First-principles data

r2SCAN+rVV10 run on tetragonal Ga4 Mo1 Rh5 (110) surface [P4/mmm], slab thickness = 8.1 Å finished: WF = 4.78 eV
r2SCAN run on C49 zirconium disilicide, Mn on the Si site (MnSi) (next to 2 Si and 6 Zr), 1 of 36 replaced finished: lattice parameter along the a axis = 3.702 Å, unit-cell parameter b = 14.77 Å, c lattice constant = 3.681 Å, average of the 8 shortest interatomic distances from the doping site = 2.737 Å, relative change in volume per atom = 0.139 %
HSE06 run on In8As5Sb3 [Pm], Ga substituting for In (site 8 of 8), 1 in 16 finished: calculated HOMO-LUMO energy gap ΔEHL = 0.000 eV
SOGGA run on rhombohedral C5 Ti2 V1 Zr2 [R-3m] finished: near-Fermi-level density of states (DOS, window half-width ≈ 0.4 eV) = 0.266 states/eV per atom
r2SCAN+SOC run on rhombohedral C2 Hf3 N2 Zr1 [R3m], neutral vacancy on the Hf sublattice (VHf) (site 3 of 3), cell size N_atoms = 32 finished: near-Fermi-level density of states (DOS, window half-width ≈ 0.4 eV) = 0.163 states/eV per atom
PET-OMat-S (machine-learned potential) run on tetragonal Se4 Sn1 Zn2 [I-4], Pb on the Sn site (PbSn), 1 of 5 replaced finished: ΔE_sub = 0.83 eV
HSE06 run on trigonal Co2 Mo3 Ru1 Si3 (11-20) surface [P3m1], slab thickness = 3.9 Å finished: calculated energy band gap = 0.00 eV
rVV10 run on NiSe [R-3m], Cu substituting for Ni, 1 in 14 finished: near-Fermi-level density of states (DOS, window half-width ≈ 0.4 eV) = 0.841 states/eV per atom